Calculated properties

Si(001)-(2×1) slab with the remaining surface sites passivated by hydrogen, band of the rock of SiH3 bonded to Si (2 modes per cell) at the reacting site after the step Si2H6(g) → SiH3* + SiH3* (at neighbouring atoms of two dimers in one row (bare Si and bare Ge)), A_cell = 2.4 nm²
functional: r2SCAN+rVV10
remark: the product may have lower forms
harmonic wavenumber of the band's lowest mode: 515 cm-1
harmonic wavenumber of the band's highest mode: 527 cm-1

hydroxylated monoclinic HfO2(-111), with 2.3 terminal OH, 2.3 bridging OH and 2.3 H2O per nm², band of the Hf-O stretch of OH bonded to Hf (3 modes per cell), 1.3 nm² cell
functional: r2SCAN+rVV10
remark: such values missed their lab check in r2SCAN+rVV10; less sure, as it couples to atoms that were held
harmonic wavenumber of the band's lowest mode: 481 cm-1
harmonic wavenumber of the band's highest mode: 488 cm-1

β-Si3N4(0001) surface terminated with 6.0 NH2 and 6.0 NH per nm², band of the C-H stretch of CH3 bonded to N (mixed with the symmetric C-H stretch of CH2 bonded to C and N; the 4th highest in wavenumber of 4 such; 2 modes per cell) at the reacting site after the step N-H* + Hf(NEtMe)4 → N-Hf(NEtMe)3* + HNEtMe, A_cell = 1.5 nm²
functional: r2SCAN+rVV10
remark: such values missed their lab check in r2SCAN+rVV10; the product may have lower forms
harmonic wavenumber of the band's lowest mode: 2895 cm-1
harmonic wavenumber of the band's highest mode: 2906 cm-1

Ge(111) slab with a single H atom adsorbed on every top-layer atom, band of the bend of GeH bonded to three Ge (18 modes per cell), A_cell = 1.2 nm²
functional: r2SCAN+rVV10
harmonic wavenumber of the band's lowest mode: 561 cm-1
harmonic wavenumber of the band's highest mode: 576 cm-1

a-SiO2 (4.1 OH/nm²), band of the Si-O stretch of OH bonded to Si (mixed with the motion of the slab's own bonds; the higher in wavenumber of 2 such; 2 modes per cell) at the reacting site before the step O-H* + O-Hf(C5H5)(NMe2)2* → (O)2Hf(C5H5)(NMe2)* + HNMe2 (earlier: HfCp(NMe2)3 binds at O-H and loses NMe2 as HNMe2), A_cell = 1.5 nm²
functional: r2SCAN+rVV10
remark: such values missed their lab check in r2SCAN+rVV10; one small patch, and a learned potential made the glass
harmonic wavenumber of the band's lowest mode: 982 cm-1
harmonic wavenumber of the band's highest mode: 1008 cm-1
harmonic wavenumber (as seen by a field normal to the surface): 1008 cm-1
harmonic wavenumber (as seen by a field parallel to the surface): 990 cm-1

adsorbate-free Ru(0001), band of the C-C stretch of CH bonded to two C and Ru (mixed with the bend of CH bonded to two C and Ru; the highest in wavenumber of 4 such; 2 modes per cell) at the reacting site after the step aniline → NHPh* + H* (aniline dissociates at a bond to H), A_cell = 1.0 nm²
functional: r2SCAN+rVV10
remark: such values missed their lab check in r2SCAN+rVV10; the product may have lower forms
harmonic wavenumber of the band's lowest mode: 1436 cm-1
harmonic wavenumber of the band's highest mode: 1464 cm-1